HSE06 on r2SCAN geometries gives an O atom (bonded to 3 In; 3.86 Å from the defect) at interstitial H (charge -1; as H on metal; nearest metals In at 1.9 Å, In at 2.1 Å, Ga at 2.3 Å, Ga at 2.6 Å and In at 2.8 Å) in a-InGaZnO (In:Ga:Zn = 10:1:1) (remark: such values missed their lab check; a learned potential made the glass; usually not the lowest form at this charge) a ¹⁷O C_Q of 5.52 MHz.

r2SCAN with semicore states predicts that an O atom (bonded to 2 In and 2 Zn at 2.01 to 2.11 Å) in In-Zn-O in the amorphous phase (In:Zn at. ratio 5:1) (sample 6, generated by quenching, no defect introduced) (remark: such values missed their lab check; a learned potential made the glass) has a ¹⁷O C_Q of -2.88 MHz.

r²SCAN predicts that an O atom (neighbours Ga at 1.82 Å (which has 4 O), Zn at 1.91 Å (5 O), Zn at 1.91 Å (4 O); 3.08 Å from the defect) at an O vacancy holding two H (charge 0; as two H on metals; the missing O was bonded to 1 Ga and 3 Zn; nearest metals Zn at 2.0 Å, Ga at 2.2 Å, Zn at 2.3 Å, Zn at 2.3 Å and Ga at 3.3 Å) in Ga-Zn-O in the amorphous phase (Ga:Zn at. ratio 1:2) (remark: such values missed their lab check; a learned potential made the glass) has a ¹⁷O C_Q of 4.30 MHz and a quadrupolar asymmetry parameter η_Q of 0.73.

transition-state theory on RPBE with PBEsol's prefactor gives a single W atom adsorbed at a close-packed step of Nb(110) (remark: the same calculation in r2SCAN+rVV10 missed its lab check on barriers; the adatom is metastable, as it's lower once it enters or rearranges the surface; the slab's magnetism may be an artefact) a rate constant k(25 °C) per path for descent of the step by hopping of 8.5e-20 s⁻¹, a rate constant k(100 °C) per path for descent of the step by hopping of 1.7e-13 s⁻¹, a rate constant k(250 °C) per path for descent of the step by hopping of 2.4e-06 s⁻¹ and a rate constant k(400 °C) per path for descent of the step by hopping of 0.023 s⁻¹.

optB86b-vdW on r2SCAN geometries predicts that Cr diffusing by the vacancy mechanism in MoC (molybdenum monocarbide) (P-6m2) (occupying the Mo lattice site, associated with a missing Mo atom) (remark: the same calculation in r2SCAN missed its lab check) has an activation energy of diffusion at a fixed vacancy concentration of 3.03 eV.

r2SCAN-D4/SMD//B3LYP-D4 predicts that the aqueous reaction S(O)2(OH)(OOH) + SiH2(OH)(SiH3) → H2SO4 + SiH2(OH)(OSiH3) (undissociated molecules at 1 mol/L in pure water, no explicit solvent) (remark: checked against only a few measurements) has a reaction Gibbs energy Δ_rG at 25 °C of -540.0 kJ mol⁻¹.

r2SCAN+rVV10//rev-vdW-DF2 gives the reaction SiH3CH3* → CH3* + SiH3* on Co/Si-terminated CoSi(100) precovered with 2.6 acac per nm² (1.56 nm² cell, acac: acetylacetonate) (remark: the same calculation in rev-vdW-DF2 missed its lab check on clean surfaces' barriers; no saddle, and the path may rise further; the slab's lower magnetic state isn't used) a peak energy of the proposed reaction pathway with respect to the adsorbed reactant of 0.97 eV, a proposed-path peak energy vs. separately adsorbed products of 0.42 eV and a maximum energy along the proposed reaction path, relative to the gas-phase reactant of 0.61 eV.

HSE predicts that the Si-vacancy pair (Si_As–V_Ga) in zinc-blende gallium arsenide (total spin moment of 1 μB in the -1 charge state and 0 μB in the -2 charge state) (remark: one charge is never the lowest (negative U); such barriers missed their lab check, and real ones can be far lower) has an electron capture barrier E_b (classical, CCD, initial charge state q = -1) of 0.86 eV, a Marcus-theory energy barrier to electron capture, initial charge -1 of 1.46 eV and an E_b (Marcus), hole capture, q = -2 of 0.22 eV.

r2SCAN ΔSCF predicts that the S-Sc pair (S_C–Sc_Si) in 4H-silicon carbide (P63mc) (4H polytype, charge +1, on the C site with 4 Si at 1.89 Å and the Si site with 4 C at 1.88 to 1.89 Å, atom: Sc with 4 C at 2.07 to 2.37 Å, 1 S at 2.46 Å and 3 Si at 2.68 Å, part of the defect) (remark: such values missed their lab check, which had only other elements) has a ΔE_B(Sc 2p) relative to Sc_Si (q = -1) of 0.64 eV, a Sc 2p initial-state CLS vs. Sc_Si (q = -1) of 0.66 eV and a final-state component of the Sc 2p CLS (vs. Sc_Si with q = -1) of -0.02 eV.

PBEsol (partly with r2SCAN force constants) + T-matrix gives Al-site Gd (Gd_Al) in corundum (aluminum oxide) (electrically neutral) (remark: not checked against measurements) a lowest phonon scattering resonance frequency (sharp or broad) from phase-shift analysis of 2.8 THz.

r2SCAN with half a core hole predicts that an O atom (of a hydroxyl; neighbours Ga at 1.94 Å (which has 5 O), Ga at 2.02 Å (5 O); H at 0.974 Å; 0.97 Å from the defect) at interstitial H (charge +1; as a hydroxyl; nearest metals Ga at 2.4 Å, Ga at 2.5 Å, Ga at 2.9 Å, In at 3.0 Å and Ga at 3.1 Å) in amorphous In-Ga oxide (In:Ga = 1:5) (1 eV broadening, energy scale calibrated to ZnO's measured peak) (remark: such values missed their lab check; a learned potential made the glass; includes a lasting rearrangement of the glass) has a photon energy at which the O K-edge absorption cross section first reaches 0.25 Mb of 534.22 eV, an absorption-weighted mean photon energy ⟨E⟩ at the O K edge from 528 to 548 eV of 540.34 eV, a location of the 1st of 3 maxima in the O K-edge absorption cross-section of 536.0 eV, an O K-edge XAS peak position (peak 2 of 3) of 539.6 eV and a hν at O K-edge XAS peak 3 of 3 of 543.2 eV.

harmonic transition-state theory on optB88-vdW//rev-vdW-DF2 gives CHCCHCC(a) → CHCCHC(a) + C(a) on the iridium (100) surface (remark: the same calculation in rev-vdW-DF2 missed its lab check on barriers) a decadic logarithm of the forward rate coefficient in s⁻¹ at 200 °C of 0.1, a decadic logarithm of the forward rate coefficient in s⁻¹ at 300 °C of 2.4, a decadic logarithm of the forward rate coefficient in s⁻¹ at 400 °C of 4.1 and a lg(k_rev/s⁻¹) at 300 °C, site-normalised, unit coverages of -3.1.

HSE06 on r2SCAN+rVV10 geometries predicts that Pca2_1 Hf0.5Zr0.5O2:Sr with 3.12% Sr on the cation sublattice and 1.56% compensating plus 1.56% uncompensated V_O on the O sublattice (stress-free, one SQS (Zr16Hf15SrO62), homogeneous switching, polar layers become spacers and spacers become polar) (remark: not checked against measurements) has a switching barrier E_b of 49.7 meV per formula unit.

DD-PBE0 on HSE06 geometries gives the Au-Fe pair (Au_Si–Fe_i) in diamond cubic silicon (charge 0, spin 3/2, about Cs symmetry, nucleus: Si with 3 Si at 2.33 to 2.34 Å, 1 Au at 2.42 Å and 1 Fe at 2.91 Å, 2.91 Å from the atom with the most spin) an integrated spin magnetization in the atom's Voronoi volume of 0.059 electrons.

RPBE//r2SCAN+rVV10 predicts that the reaction ZrI3* + F* → ZrFI3(g) at the added Zr atom (originally bonded to 6 F) on β-ZrF4(100) with one extra ZrF4 unit (in-plane supercell area: 1.54 nm2) (remark: not checked against measurements) has a desorption energy of the etching product of -0.69 eV.

r²SCAN predicts that solute Hf atoms in PtAl2 (platinum dialuminide) (Fm-3m) (rich limits from the elemental reference phases or the onset of spontaneous vacancy formation, neglecting secondary compound phases) (remark: this method missed its lab check) has a Pt-rich equilibrium activation enthalpy of diffusion via V_Al, with its most stable site as the zero of energy of 1.89 eV and an Al-rich equilibrium activation enthalpy of diffusion via V_Al, with its most stable site as the zero of energy of 3.34 eV.